First-principles data

Within r2SCAN+U, hexagonal RuTiLaO<sub>6</sub> (P6<sub>3</sub>22, no. 182) is found to have a maximum local magnetic moment of 1.60 Bohr magnetons, a saturation magnetisation μ_0M_s of 0.00 T and a FM stabilisation energy against the most favourable competing order of -9 meV per magnetic atom.

hexagonal SnRh (P-62m, no. 189) (spin-orbit: if heavy) was studied in the Boltzmann equation for a metal (on r2SCAN's electron-phonon coupling, with PBEsol's spin-orbit correction), where its phonon contribution to the electrical resistivity at room temperature at the r2SCAN level, with any spin-orbit coupling (SOC) correction included equals 6.30 μΩ·cm, its lowest principal value of ρ<sub>e</sub>-ph at room temperature from r2SCAN with any correction for spin-orbit interaction equals 2.31 μΩ·cm, its resistivity anisotropy ρ<sub>max</sub>/ρ<sub>min</sub> (r2SCAN, with any spin-orbit correction) equals 20.14, its conduction-electron mean free path at room temperature calculated with r2SCAN plus any correction for spin-orbit interaction equals 25.5 nm, its τ<sub>Drude</sub>(300 K) equals 27.7 fs and its ρ(300 K) for 8 nm × 8 nm wire (r2SCAN, SOC-corrected where applicable) equals 4.7 μΩ·cm.